monoclinic HfO2 (#14), F substituting for O adjacent to Sn substituting for Hf, charge 0, spin 1/2, on the O site with 3 Hf at a mean 2.08 Å, about C1 symmetry, nucleus: Hf with 7 O at 2.01 to 2.29 Å, 3.84 Å from the atom with the most spin
functional: PBEsol on HSE06 geometries
remark: this charge is never the stable one; the isotropic part lacks core polarization
Hf-177 isotropic HFCC: 8.63 MHz
¹⁷⁷Hf anisotropic hyperfine parameter b (A∥ = a + 2b): 0.59 MHz

ordered Hf0.5Zr0.5O2 (#7), Fe substituting for Hf, polar orthorhombic phase, Hf and Zr in alternate (001) planes, charge +1, spin 5/2, about C1 symmetry, nucleus: Hf with 7 O at 2.02 to 2.29 Å, 4.07 Å from the atom with the most spin
functional: HSE06 hybrid DFT
remark: hardly checked against measurements for such a metal; a lower, rearranged state exists; the isotropic part lacks core polarization
Hf-177 isotropic HFCC: -2.75 MHz
¹⁷⁷Hf anisotropic hyperfine parameter b (A∥ = a + 2b): 0.06 MHz